DFT results

ScAgBi₂ (space group P4/mmm) was studied in DFT-r2SCAN, where its volume-specific absorption cross-section σ_abs/V of a small sphere in H₂O (400–700 nm) equals 17 μm²/μm³ and its volume-specific absorption cross-section σ_abs/V of a small sphere in H₂O (700–1350 nm) equals 4.8 μm²/μm³.
SrPtAuSb₂ (space group P2₁/m) was studied in DFT-r2SCAN, where its nearest-neighbour Pt–Sb distance equals 2.63 Å, its nearest-neighbour Au–Sb distance equals 2.83 Å and its nearest-neighbour Sr–Au distance equals 3.34 Å.